Simulation summary

Task: estimate the r²SCAN result for a ScHf4Rh5(101) slab (P4/mmm) (thickness t = 9.5 Å).
Answer: mean nearest-neighbor separation 2.651 Å, film thickness measured between the outermost atomic centers 8.716 Å and smallest interatomic separation 2.584 Å